According to PET-OMat-S (machine-learned potential), Co2Pb3 (space group P-3m1) has a C11 of 75.59 GPa, a C12 of 57.52 GPa, a C13 of 49.33 GPa, a C33 of 100.6 GPa and a C44 of 23.43 GPa.
According to DFT (PBEsol), IrSi (space group Pm-3m) (remark: doubtful: the cell is unstable against strain in DFT) has a C11 of 116.7 GPa, a C12 of 345.7 GPa and a C44 of 96.13 GPa.